DFT results

When In₂O₇Pd₂ in #227 is calculated with r2SCAN meta-GGA, the electronic contribution to the dielectric constant is 8.15, the ionic contribution to the dielectric constant is 7.21, the index of refraction (n) is 2.86, the refractive index anisotropy (Δn) is 0.000, the reflectance R (hν < E_g) is 0.232 and the electronic polarizability α_e is 20.7 Å³ per formula unit. We ran r2SCAN meta-GGA on Ba₄Ge₂MgN₆ in #70 and found that its electronic contribution to the dielectric constant is 5.61, its ionic contribution to the dielectric constant is 25.1, its index of refraction (n) is 2.37, its refractive index anisotropy (Δn) is 0.105, its reflectance R (hν < E_g) is 0.165 and its electronic polarizability α_e is 34.8 Å³ per formula unit. When NaScAs2O7 in C2 is calculated with r2SCAN meta-GGA, the electronic contribution to the dielectric constant is 3.13, the index of refraction (n) is 1.77, the refractive index anisotropy (Δn) is 0.029, the reflectance R (hν < E_g) is 0.077, the electronic polarizability α_e is 14.2 Å³ per formula unit and the highest infrared-active longitudinal optical mode frequency is 974 cm-1. When Ba2HfSnO6 in Fm-3m is calculated with r2SCAN meta-GGA, the electronic contribution to the dielectric constant is 4.21, the ionic contribution to the dielectric constant is 18.3, the index of refraction (n) is 2.05, the refractive index anisotropy (Δn) is 0.000, the reflectance R (hν < E_g) is 0.119 and the electronic polarizability α_e is 17.7 Å³ per formula unit. When C₃FLa₂NaO₉ in #187 is calculated with r2SCAN meta-GGA, the electronic contribution to the dielectric constant is 2.98, the ionic contribution to the dielectric constant is 6.89, the index of refraction (n) is 1.73, the refractive index anisotropy (Δn) is 0.182, the reflectance R (hν < E_g) is 0.071 and the electronic polarizability α_e is 18.5 Å³ per formula unit. We ran HSE06 hybrid DFT on melilite-type Eu₂MgO₇Si₂ and found that its electronic contribution to the dielectric constant is 2.91, its index of refraction (n) is 1.70, its refractive index anisotropy (Δn) is 0.022, its reflectance R (hν < E_g) is 0.068 and its electronic polarizability α_e is 15.3 Å³ per formula unit. When beta-cesium sulfate is calculated with HSE06 hybrid DFT, the electronic contribution to the dielectric constant is 2.42, the index of refraction (n) is 1.56, the refractive index anisotropy (Δn) is 0.006, the reflectance R (hν < E_g) is 0.047 and the electronic polarizability α_e is 10.9 Å³ per formula unit. In the lab, it shows a refractive index of 1.56 (at 589 nm). When IrNiO₆Sb in #102 is calculated with r2SCAN+U and HSE06, the electronic contribution to the dielectric constant is 6.75, the ionic contribution to the dielectric constant is 8.13, the index of refraction (n) is 2.60, the refractive index anisotropy (Δn) is 0.140, the reflectance R (hν < E_g) is 0.197 and the electronic polarizability α_e is 15.3 Å³ per formula unit. We ran HSE06 hybrid DFT on AgF₆IrZn in #163 and found that its electronic contribution to the dielectric constant is 2.53, its index of refraction (n) is 1.59, its refractive index anisotropy (Δn) is 0.072, its reflectance R (hν < E_g) is 0.052 and its electronic polarizability α_e is 10.4 Å³ per formula unit. We ran r2SCAN and HSE06 on Li₈O₆Ta in #2 and found that its electronic contribution to the dielectric constant is 3.29, its ionic contribution to the dielectric constant is 9.12, its index of refraction (n) is 1.81, its refractive index anisotropy (Δn) is 0.043, its reflectance R (hν < E_g) is 0.084 and its electronic polarizability α_e is 13.4 Å³ per formula unit. We ran HSE06 hybrid DFT on BiO₆TaTi in #163 and found that its electronic contribution to the dielectric constant is 5.33, its index of refraction (n) is 2.31, its refractive index anisotropy (Δn) is 0.091, its reflectance R (hν < E_g) is 0.156 and its electronic polarizability α_e is 16.4 Å³ per formula unit. When Mg3HgO4 in Pmn21 is calculated with r2SCAN meta-GGA, the electronic contribution to the dielectric constant is 3.81, the ionic contribution to the dielectric constant is 4.62, the index of refraction (n) is 1.95, the refractive index anisotropy (Δn) is 0.071, the reflectance R (hν < E_g) is 0.104 and the electronic polarizability α_e is 12.1 Å³ per formula unit.